Computed values

orthorhombic La₂CuInS₅ (space group Pnma) by r2SCAN => hole mass (along b) 0.95 m_e, hole mass (along c) 4.9 m_e, hole mass (along a) 10 m_e
tetragonal Cs₂TlZrOF₅ (space group I4mm) by r²SCAN shifted to the HSE06 gap => refractive index at 589 nm (across c) 1.64, refractive index at 589 nm (along c) 1.75
Mg4InGa (space group P4/mmm) by r2SCAN => unscreened plasma energy of free electrons 5.39 eV, least unscreened plasma energy over polarisations 5.00 eV, lowest plasmon 1.69 eV, width of clear window above plasmon 0.00 eV, sunlight absorbed by an opaque piece 36 %, daylight through a 10 nm film 16 %
K4EuGe2Se6 (space group C2) by r²SCAN+rVV10 => mean electron mass 0.88 m_e
monoclinic RbGeClF₂ (space group P2₁/m) by r²SCAN+rVV10 shifted to the HSE06 gap => refractive index at long wavelengths 1.71, electronic permittivity 2.91, refractive index at 589 nm 1.75, birefringence at long wavelengths 0.275, birefringence at 589 nm 0.327, Abbe number 22
Sr2Ca6Pt (space group Fm-3m) by r2SCAN => unscreened plasma energy of free electrons 2.93 eV, lowest plasmon 4.37 eV, width of clear window above plasmon 0.00 eV, plasmonic quality −ε1/ε2 at 633 nm 1.2, sunlight absorbed by an opaque piece 32 %, daylight through a 10 nm film 58 %
tetragonal NbFe₂Ir (space group P4/mmm) by r2SCAN => states at the Fermi level 0.64 per eV per atom
La2Ge2Si (space group C2/m) by r2SCAN => states at the Fermi level 0.45 per eV per atom
orthorhombic ordered Hf₀.₅Zr₀.₅AsTe (space group Imm2) by r2SCAN => nearest neighbours (As–As) 2.48 Å, nearest neighbours (Hf–As) 2.79 Å, nearest neighbours (Zr–As) 2.81 Å, nearest neighbours (Hf–Te) 2.94 Å, nearest neighbours (Zr–Te) 2.97 Å
CrRu4Al3 (space group P4/mmm) by r2SCAN => electrons per atom (filled shells, Cr 3d) 4.9, band centre from the Fermi level (filled shells, Cr 3d) -2.40 eV, electrons per atom (filled shells, Ru 4d) 7.5, band centre from the Fermi level (filled shells, Ru 4d) -2.39 eV, electrons per atom (filled shells, Al 3p) 2.0, band centre from the Fermi level (filled shells, Al 3p) -3.72 eV
tetragonal ordered LaPd₂In₀.₅Ga₁.₅ (space group P4̄m2) by r2SCAN => field gradient Vzz (La) 4.18 ×10²¹ V/m², field gradient's asymmetry (La) 0.09, quadrupole coupling size (La) 20.8 MHz, highest NQR line (La) 4.46 MHz, field gradient Vzz (In) -5.23 ×10²¹ V/m², field gradient's asymmetry (In) 0.00
Mg2Zn11 (space group Pm-3) by r2SCAN => colour CIELAB (L*) 90, colour CIELAB (a*) -1, colour CIELAB (b*) -3, colour CIELAB (C*) 3